First-principles data

Calculations on CsTl2TaSe4 (space group No. 121) with GAM yield a harmonic mean of the directional hole effective masses of 1.293 m_e, an elastic stiffness constant C11 of 38.46 GPa, an elastic stiffness constant C12 of 6.22 GPa, an elastic stiffness constant C13 of 5.94 GPa and an elastic stiffness constant C33 of 23.76 GPa.